DFT results

r²SCAN+rVV10 with HSE06 band edges gives a film of tetragonal InGaP2(001) [zincblende (100)] on orthorhombic BaNb2O6(021) a valence band offset ΔEv (positive if lower in BaNb2O6) of 3.86 eV and a conduction band offset ΔEc (positive if lower in BaNb2O6) of 1.30 eV. r²SCAN+rVV10 with HSE06 band edges gives fcc Co(100) on an orthorhombic AlGaN2(010) [wurtzite (10-10)] substrate (remark: this method failed a lab check: a barrier's change between two metals on one substrate) an electron injection barrier of 2.07 eV and a hole injection barrier of 2.32 eV. r²SCAN+rVV10 predicts that rutile-type RuO2(100)/monoclinic YTaO4(001), coincidence cell 2 (remark: this method failed a lab check: work of separation) has a work of separation per unit area of 2.04 J/m². r²SCAN+rVV10 gives cubic Fe(100)/orthorhombic SrZrO3(010) (remark: this method failed a lab check: work of separation) a work of separation per unit area of 2.07 J/m². r2SCAN gives Ti9Re7Ni2 intermetallic (P-31m, no. 162) (partner: Cu(111)) a work of adhesion at the interface with Cu(111) calculated with the r2SCAN functional of 3.06 J/m² and a Wad/W_coh with Cu(111) (r2SCAN) of 0.97. a learned potential, on a structure that the potential relaxed and DFT didn't predicts that HfRh3In2 intermetallic (Cmmm, no. 65) has a MLIP-relaxed volume (no DFT relaxation) of 16.35 Å3/atom, a MLIP formation energy (MLIP-relaxed structure, no DFT relaxation) of -0.751 eV per atom and a MLIP energy above competing phases (MLIP-relaxed structure, no DFT relaxation) of 16 meV/atom. r²SCAN+rVV10 with HSE06 band edges predicts that rutile-type IrO2(100) on a cubic BaF2(110) substrate (remark: this method failed a lab check: a barrier's change between two metals on one substrate) has an electron injection barrier of 3.18 eV and a hole injection barrier of 5.66 eV. r2SCAN predicts that Na3CuTa2Sb2O12 (P42/n, no. 86) has an ε_misfit on Si(001) (best match with symmetry retained) of 0.2 %, a minimal coincident interface area (MCIA) with Si(001) at 2% tolerance of 59 Å², a lattice mismatch strain with Si(001) for the best simple match that retains symmetry of 0.2 % and a misfit strain for the best simple lattice match to Si(001) of 0.2 %.